Sc₂Pt₅Zn(100) surface [Pbam, No. 55], 5.6 Å thick film by WC -> density of states within about 0.2 eV of the Fermi level 0.402 states/eV per atom
BaSrSi [F-43m] by MACE-MPA-0+D3(BJ) (machine-learned potential) -> formation energy -0.31 eV per atom